According to r2SCAN+rVV10, the reaction PhPO3H2 → C6H6O3P* + H* (by C-H scission; PhPO3H2 = phenylphosphonic acid) on clean (110) surface of tungsten (cell footprint 1.13 nm²) has a net Bader charge of the reacting C atom at the TS of -0.46 e and a net Bader charge of the reacting H atom at the TS of -0.14 e.

According to r2SCAN+rVV10, the reaction HfCp(NMe2)3 → C11H22HfN3* + H* (by C-H scission; HfCp(NMe2)3 = (cyclopentadienyl)tris(dimethylamido)hafnium) at a full inhibitor layer of CF3COOH (bound by CF3COOH → C2O2F3* + ½ H2; 6.3 per nm²), less one molecule per cell, on clean (0001) surface of ruthenium (cell footprint 1.57 nm²) has a net Bader charge of the reacting C atom at the TS of 0.59 e and a net Bader charge of the reacting H atom at the TS of -0.14 e.

According to r2SCAN+rVV10, the reaction O-Hf(C5H5)(NMe2)2* + H → O-Hf(C5H5)(NMe2)(NMeCH2)* + H2 (hydrogen abstraction by a radical; following O-H* + HfCp(NMe2)3 → O-Hf(C5H5)(NMe2)2* + HNMe2; the grafted Hf is bonded to one O of the surface) on hydroxylated α-cristobalite SiO2(101) with 4.9 single silanols per nm² (cell cross-section 1.63 nm² parallel to the surface) has a net Bader charge of the reacting C atom at the saddle point of 0.39 e.

According to r2SCAN+rVV10, the reaction Hf(NMe2)4 → C8H23HfN4* + H* (by C-H scission; Hf(NMe2)4 = tetrakis(dimethylamido)hafnium) at a full inhibitor layer of ethanol (bound by EtOH → C2H5O* + ½ H2; 5.4 per nm²), less one molecule per cell, on clean (0001) surface of cobalt (cell footprint 1.47 nm²) (remark: the reference layer relaxed to a lower form) has a net Bader charge of the reacting C atom at the TS of 0.32 e and a net Bader charge of the reacting H atom at the TS of -0.19 e.